Calculations on a N interstitial in wurtzite aluminium nitride (charge -2, spin 1/2, about Cs symmetry, nucleus: Al with 5 N at 1.90 to 1.99 Å, 1.9 Å from the atom with the most spin, mean of 2 alike) with r²SCAN on HSE06 geometries (remark: this charge is never the stable one; the isotropic part lacks core polarization) yield a ²⁷Al Fermi contact coupling A_iso of -29.2 MHz and a b(²⁷Al) = (A_∥ − A_iso)/2 of 1.98 MHz.
With HSE06, we obtain for substitutional Si on the Al site adjacent to H at an interstitial site in α-aluminium oxide (charge +1, spin 1/2, about C1 symmetry, nucleus: Al with 6 O at 1.87 to 2.00 Å and 1 H at 1.91 Å, 1.91 Å from the atom with the most spin) (remark: this charge is never the stable one; the isotropic part lacks core polarization) a ²⁷Al Fermi contact coupling A_iso of -26.6 MHz and a b(²⁷Al) = (A_∥ − A_iso)/2 of 3.53 MHz.